Simulation summary

Compound & Space group & Functional & Result \\
\hline
PdRh8 & I4/mmm, #139 & r2SCAN & bare plasma frequency ωpl 7.11 eV; root-mean-square Fermi velocity 4.36 ×10⁵ m/s; interconnect figure of merit ρλ 4.57 ×10⁻¹⁶ Ω m²; ωp,min 7.05 eV; maximum Drude plasma frequency 7.24 eV; ρλ product along the best axis 4.30 ×10⁻¹⁶ Ω m² \\
Pd5HfAs & P4/mmm, #123 & r2SCAN & bare plasma frequency ωpl 2.97 eV; root-mean-square Fermi velocity 3.69 ×10⁵ m/s; interconnect figure of merit ρλ 22.7 ×10⁻¹⁶ Ω m²; ωp,min 2.97 eV; maximum Drude plasma frequency 2.98 eV; ρλ product along the best axis 20.7 ×10⁻¹⁶ Ω m² \\
PtNiHfMg & F-43m, #216 & r2SCAN & bare plasma frequency ωpl 4.03 eV; root-mean-square Fermi velocity 4.60 ×10⁵ m/s; interconnect figure of merit ρλ 14.6 ×10⁻¹⁶ Ω m² \\
Y4GaAl12 & Im-3m & r2SCAN & bare plasma frequency ωpl 4.12 eV; root-mean-square Fermi velocity 5.51 ×10⁵ m/s; interconnect figure of merit ρλ 17.9 ×10⁻¹⁶ Ω m² \\
ScPTe & Pmm2 & r2SCAN+rVV10 & bare plasma frequency ωpl 2.17 eV; root-mean-square Fermi velocity 4.03 ×10⁵ m/s; interconnect figure of merit ρλ 49.2 ×10⁻¹⁶ Ω m²; ωp,min 0.26 eV; maximum Drude plasma frequency 3.32 eV; ρλ product along the best axis 20.1 ×10⁻¹⁶ Ω m² \\
In2Mg3Ba2 & C2/m, #12 & r2SCAN & bare plasma frequency ωpl 3.31 eV; root-mean-square Fermi velocity 5.38 ×10⁵ m/s; interconnect figure of merit ρλ 25.8 ×10⁻¹⁶ Ω m²; ωp,min 2.28 eV; maximum Drude plasma frequency 3.78 eV; ρλ product along the best axis 20.8 ×10⁻¹⁶ Ω m² \\
PtGaSi & F-43m & r2SCAN & bare plasma frequency ωpl 7.39 eV; root-mean-square Fermi velocity 10.2 ×10⁵ m/s; interconnect figure of merit ρλ 9.80 ×10⁻¹⁶ Ω m² \\
Ti2Ni2In & P4/mbm & r2SCAN & bare plasma frequency ωpl 3.46 eV; root-mean-square Fermi velocity 3.55 ×10⁵ m/s; interconnect figure of merit ρλ 15.6 ×10⁻¹⁶ Ω m²; ωp,min 2.06 eV; maximum Drude plasma frequency 5.24 eV; ρλ product along the best axis 7.30 ×10⁻¹⁶ Ω m² \\
RhCr2Te4 & Fdd2, #43 & r2SCAN & bare plasma frequency ωpl 1.50 eV; root-mean-square Fermi velocity 2.45 ×10⁵ m/s; interconnect figure of merit ρλ 58.5 ×10⁻¹⁶ Ω m²; ωp,min 1.20 eV; maximum Drude plasma frequency 1.66 eV; ρλ product along the best axis 51.2 ×10⁻¹⁶ Ω m² \\
L12 Rh3Zr & - & r2SCAN & bare plasma frequency ωpl 6.07 eV; root-mean-square Fermi velocity 5.10 ×10⁵ m/s; interconnect figure of merit ρλ 7.37 ×10⁻¹⁶ Ω m² \\
ThCe2Rb3S6 & C2/m, #12 & r2SCAN+rVV10 & bare plasma frequency ωpl 0.85 eV; root-mean-square Fermi velocity 1.11 ×10⁵ m/s; interconnect figure of merit ρλ 85.5 ×10⁻¹⁶ Ω m²; ωp,min 0.46 eV; maximum Drude plasma frequency 1.00 eV; ρλ product along the best axis 62.6 ×10⁻¹⁶ Ω m² \\
Ga3Y2Si & Pmm2, #25 & r2SCAN & bare plasma frequency ωpl 4.07 eV; root-mean-square Fermi velocity 6.54 ×10⁵ m/s; interconnect figure of merit ρλ 20.3 ×10⁻¹⁶ Ω m²; ωp,min 3.66 eV; maximum Drude plasma frequency 4.43 eV; ρλ product along the best axis 17.4 ×10⁻¹⁶ Ω m² \\
PdNi3Fe4 & Pmma, #51 & r2SCAN & bare plasma frequency ωpl 5.65 eV; root-mean-square Fermi velocity 4.91 ×10⁵ m/s; interconnect figure of merit ρλ 10.2 ×10⁻¹⁶ Ω m²; ωp,min 5.43 eV; maximum Drude plasma frequency 6.06 eV; ρλ product along the best axis 8.12 ×10⁻¹⁶ Ω m² \\
NaCs2GeSb2 & Ibam, #72 & r2SCAN+rVV10 & bare plasma frequency ωpl 1.73 eV; root-mean-square Fermi velocity 4.04 ×10⁵ m/s; interconnect figure of merit ρλ 68.5 ×10⁻¹⁶ Ω m²; ωp,min 0.31 eV; maximum Drude plasma frequency 2.67 eV; ρλ product along the best axis 30.3 ×10⁻¹⁶ Ω m² \\
Ga3RhCa & I4mm, #107 & r2SCAN & bare plasma frequency ωpl 5.74 eV; root-mean-square Fermi velocity 6.86 ×10⁵ m/s; interconnect figure of merit ρλ 10.9 ×10⁻¹⁶ Ω m²; ωp,min 5.37 eV; maximum Drude plasma frequency 5.92 eV; ρλ product along the best axis 10.3 ×10⁻¹⁶ Ω m² \\
Au3CuY3 & Imm2, #44 & r2SCAN & bare plasma frequency ωpl 3.73 eV; root-mean-square Fermi velocity 4.41 ×10⁵ m/s; interconnect figure of merit ρλ 17.6 ×10⁻¹⁶ Ω m²; ωp,min 3.25 eV; maximum Drude plasma frequency 4.03 eV; ρλ product along the best axis 15.6 ×10⁻¹⁶ Ω m² \\
Ga4InBa3 & C2/m, #12 & r2SCAN & bare plasma frequency ωpl 2.96 eV; root-mean-square Fermi velocity 4.49 ×10⁵ m/s; interconnect figure of merit ρλ 27.3 ×10⁻¹⁶ Ω m²; ωp,min 2.16 eV; maximum Drude plasma frequency 3.74 eV; ρλ product along the best axis 17.8 ×10⁻¹⁶ Ω m² \\
Pt6Pd5Zr & Immm, #71 & r2SCAN & bare plasma frequency ωpl 3.95 eV; root-mean-square Fermi velocity 2.81 ×10⁵ m/s; interconnect figure of merit ρλ 10.5 ×10⁻¹⁶ Ω m²; ωp,min 3.73 eV; maximum Drude plasma frequency 4.25 eV; ρλ product along the best axis 9.22 ×10⁻¹⁶ Ω m² \\
ZnCuBaSi2 & I-4m2, #119 & r2SCAN & bare plasma frequency ωpl 4.68 eV; root-mean-square Fermi velocity 7.20 ×10⁵ m/s; interconnect figure of merit ρλ 16.7 ×10⁻¹⁶ Ω m²; ωp,min 4.32 eV; maximum Drude plasma frequency 4.85 eV; ρλ product along the best axis 16.4 ×10⁻¹⁶ Ω m² \\
Al2Pt2NiMnTi2 & P-4m2, #115 & r2SCAN & bare plasma frequency ωpl 3.03 eV; root-mean-square Fermi velocity 3.46 ×10⁵ m/s; interconnect figure of merit ρλ 19.3 ×10⁻¹⁶ Ω m²; ωp,min 3.03 eV; maximum Drude plasma frequency 3.04 eV; ρλ product along the best axis 18.8 ×10⁻¹⁶ Ω m² \\
AuRh5Ti2 & Pbam, #55 & r2SCAN & bare plasma frequency ωpl 4.31 eV; root-mean-square Fermi velocity 4.00 ×10⁵ m/s; interconnect figure of merit ρλ 11.3 ×10⁻¹⁶ Ω m²; ωp,min 3.59 eV; maximum Drude plasma frequency 4.79 eV; ρλ product along the best axis 9.24 ×10⁻¹⁶ Ω m² \\
Hf3Pd2Cu & P4/mmm & r2SCAN & bare plasma frequency ωpl 4.53 eV; root-mean-square Fermi velocity 3.96 ×10⁵ m/s; interconnect figure of merit ρλ 10.5 ×10⁻¹⁶ Ω m²; ωp,min 3.77 eV; maximum Drude plasma frequency 4.86 eV; ρλ product along the best axis 9.27 ×10⁻¹⁶ Ω m² \\
Ga4Rh2CoY & R-3m, #166 & r2SCAN & bare plasma frequency ωpl 3.21 eV; root-mean-square Fermi velocity 3.93 ×10⁵ m/s; interconnect figure of merit ρλ 20.4 ×10⁻¹⁶ Ω m²; ωp,min 1.62 eV; maximum Drude plasma frequency 3.76 eV; ρλ product along the best axis 15.1 ×10⁻¹⁶ Ω m² \\
Ga2NiMgLa & Imm2, #44 & r2SCAN & bare plasma frequency ωpl 4.25 eV; root-mean-square Fermi velocity 4.92 ×10⁵ m/s; interconnect figure of merit ρλ 14.2 ×10⁻¹⁶ Ω m²; ωp,min 4.24 eV; maximum Drude plasma frequency 4.26 eV; ρλ product along the best axis 12.9 ×10⁻¹⁶ Ω m² \\
Ca2Cu3GaAl4 & P-4m2 & r2SCAN & bare plasma frequency ωpl 5.68 eV; root-mean-square Fermi velocity 7.43 ×10⁵ m/s; interconnect figure of merit ρλ 11.6 ×10⁻¹⁶ Ω m²; ωp,min 4.61 eV; maximum Drude plasma frequency 6.15 eV; ρλ product along the best axis 9.84 ×10⁻¹⁶ Ω m² \\
Nb2Ge & I4/mcm, #140 & r2SCAN & bare plasma frequency ωpl 3.30 eV; root-mean-square Fermi velocity 3.32 ×10⁵ m/s; interconnect figure of merit ρλ 16.8 ×10⁻¹⁶ Ω m²; ωp,min 2.99 eV; maximum Drude plasma frequency 3.84 eV; ρλ product along the best axis 13.0 ×10⁻¹⁶ Ω m² \\
SnRuBaP & P4/nmm, #129 & r2SCAN+rVV10 & bare plasma frequency ωpl 5.07 eV; root-mean-square Fermi velocity 8.51 ×10⁵ m/s; interconnect figure of merit ρλ 19.5 ×10⁻¹⁶ Ω m²; ωp,min 1.39 eV; maximum Drude plasma frequency 6.13 eV; ρλ product along the best axis 13.8 ×10⁻¹⁶ Ω m² \\
RhNiCa2 & R3m, #160 & r2SCAN+rVV10 & bare plasma frequency ωpl 3.11 eV; root-mean-square Fermi velocity 3.23 ×10⁵ m/s; interconnect figure of merit ρλ 20.7 ×10⁻¹⁶ Ω m²; ωp,min 2.92 eV; maximum Drude plasma frequency 3.20 eV; ρλ product along the best axis 17.3 ×10⁻¹⁶ Ω m² \\
BaMg2Pb2 & P4/nmm & r2SCAN & bare plasma frequency ωpl 4.29 eV; root-mean-square Fermi velocity 10.1 ×10⁵ m/s; interconnect figure of merit ρλ 30.8 ×10⁻¹⁶ Ω m²; ωp,min 0.74 eV; maximum Drude plasma frequency 5.22 eV; ρλ product along the best axis 21.0 ×10⁻¹⁶ Ω m² \\
Mg10LaSr & Pmmm, #47 & r2SCAN & bare plasma frequency ωpl 3.54 eV; root-mean-square Fermi velocity 4.88 ×10⁵ m/s; interconnect figure of merit ρλ 21.1 ×10⁻¹⁶ Ω m²; ωp,min 2.88 eV; maximum Drude plasma frequency 4.35 eV; ρλ product along the best axis 14.5 ×10⁻¹⁶ Ω m² \\
La4NiTe3 & Cmmm & r2SCAN+rVV10 & bare plasma frequency ωpl 2.28 eV; root-mean-square Fermi velocity 3.02 ×10⁵ m/s; interconnect figure of merit ρλ 31.2 ×10⁻¹⁶ Ω m²; ωp,min 1.46 eV; maximum Drude plasma frequency 2.63 eV; ρλ product along the best axis 24.3 ×10⁻¹⁶ Ω m² \\
AgMg2La & Cmcm, #63 & r2SCAN & bare plasma frequency ωpl 3.34 eV; root-mean-square Fermi velocity 4.25 ×10⁵ m/s; interconnect figure of merit ρλ 20.1 ×10⁻¹⁶ Ω m²; ωp,min 3.07 eV; maximum Drude plasma frequency 3.79 eV; ρλ product along the best axis 16.0 ×10⁻¹⁶ Ω m² \\